Calculated properties

We ran DFT-r2SCAN on Au at the bcc Mo Σ11 (332)[1-10] symmetric tilt boundary (optimal segregation site, A = 0.93 nm² per solute atom) and found that its r_min(Au–Mo) measured from the solute is 2.60 angstrom, its Bader charge of the Au solute is -1.29 e and its Voronoi volume of the Au solute is 16.2 Å³.